Simulation summary

RPBE on r2SCAN geometries gives interstitial Sn in tantalum nitride (Ta4N3) [No. 139] (ordered-vacancy NaCl-type structure) (remark: not checked against measurements) an E_sol(Sn) vs. bulk Sn of 8.32 eV.
HSE06 predicts that Rh on Zr's site in HfZrO4 [P21] (an ordered alloy) (remark: less sure for a partly filled d or f shell; the host's gap may be too narrow) has an ε(+1/0) − Ev of 1.12 eV, an Ec − ε(+1/0) of 4.62 eV, an ε(0/−1) − Ev of 1.91 eV, an Ec − ε(0/−1) of 3.83 eV, an ε(−1/−2) − Ev of 3.60 eV and an Ec − ε(−1/−2) of 2.13 eV.
LAK on r2SCAN geometries predicts that an O atom (bonded to 3 In and 1 Zn; 3.93 Å from the defect) at interstitial H (charge -1; as a hydroxyl; nearest metals Zn at 2.5 Å, In at 2.5 Å, In at 2.7 Å, In at 2.8 Å and In at 3.0 Å) in amorphous In-Ga-Zn-O (In:Ga:Zn = 4:1:1) (remark: such values missed their lab check; a learned potential made the glass; metals trap two of the electrons, and in HSE06 such forms are almost never as stable as charge +1; includes a lasting rearrangement of the glass) has an oxygen-17 quadrupolar coupling C_Q of 2.29 MHz.
HSE06 ΔSCF on r2SCAN+rVV10 geometries predicts that an N atom (bonded to 2 H and C, and to Cu of the surface) of intact adsorbed aniline on clean Cu2O(111) (adsorbed at a surface density of 0.81 × 10¹⁴ per cm²) (remark: its lab check passed, but had no case like this; another termination may be more stable; the surface is metastable, as it has a lower form; includes a rearrangement of the slab) has a BE(N 1s) relative to E_vac of the surface prior to adsorption (single-line experimental calibration) of 406.25 eV.